According to MACE-MPA-0 (machine-learned potential), Hg2Zn2STe3 (Pmmm) has a compression modulus of 44 GPa.

At the HSEsol level, AgZnGaSe3 (Cm) (+1% uniaxial strain along [010]) shows a calculated E$_g$^dir of 0.988 eV.

At the WC level, Rh8 V1 (I4/mmm) shows a DOS within ~0.2 eV of E$_F$ of 1.105 states/eV per atom.

According to DFT (PBEsol), In3 Rh4 Sc1 (R-3m) (+2.25% shear strain between [1-100] and [0001]) (remark: doubtful: the average over energy may be far from the value at the Fermi level itself, and can even change the other way) has a DOS within ~0.2 eV of E$_F$ of 0.498 states/eV per atom.

At the HSE06@PBE level, cubic cesium lead iodide shows a calculated E$_g$^dir of 1.776 eV.

At the r2SCAN meta-GGA level, As1 Cs2 F6 Rb1 (Fm-3m) shows an E$_{onset}$ (α = 10 μm⁻¹) of 4.995 eV, a reflectivity at 589 nm of 5.804 %, an index of refraction at 589 nm of 1.635, an extinction coefficient k at 589 nm of 0.000, an index of refraction at 193 nm of 1.416 and an extinction coefficient k at 193 nm of 0.002.

At the DFT-LDA level, Fe1 Ni4 Y1 (F-43m) shows a net magnetization of 0.7 μ_B/atom. In experiments on Fe1 Ni4 Y1 (P6/mmm), the saturation moment per atom is 0.597 μB.

At the DFT (PBEsol) level, CoPtO4 (I41md) (no spin) shows an atomic volume of 10 Å3/atom.

At the HSE06@PBE level, Ba1 Hf2 O6 Pb1 (Pmm2) (+4.5% shear strain between [001] and [010]) shows a calculated E$_g$^dir of 4.962 eV.

According to r2SCAN-L, ZrFePd2 (I4/mmm) has a DOS within ~0.2 eV of E$_F$ of 0.661 states/eV per atom, an average electron speed at the Fermi level of 3.974 10⁵ m/s, a spin polarisation near the Fermi level of -50.36 % and a max. atomic spin moment m$_s$ of 2.708 μ_B.

At the DFT (PBEsol) level, As1 Mn1 Ti1 (P-62m) (spins up-up-down) shows a net magnetization of 0.1 μ_B/atom.

At the MACE-MPA-0 (machine-learned potential) level, Cu$_2$CdSnS$_4$ (copper cadmium tin sulfide) (P1) shows an E$_f$ of -0.3 eV/atom.

At the HSE06 hybrid DFT level, Mo1 Nb2 O8 (Cmm2) (+2% biaxial strain in the (001) plane) (remark: doubtful: two programs disagree under PBEsol) shows an E$_{strain}$ of 16.61 meV per atom.

According to DFT (PBEsol), Hg4 Mg1 S4 Te1 (I-4m2) has an E$_f$ of -0.4 eV/atom.

According to PBEsol+SOC, Co3 Mn2 Zn1 (P-3m1) has a DOS within ~0.4 eV of E$_F$ of 1.006 states/eV per atom, a max. atomic spin moment m$_s$ of 2.519 μ_B and a maximum absolute site-resolved orbital moment m$_{orb}$ of 0.036 μ_B.

According to rVV10, K1 Sc1 Se1 Te1 (R3m) has an atomic volume of 30 Å3/atom.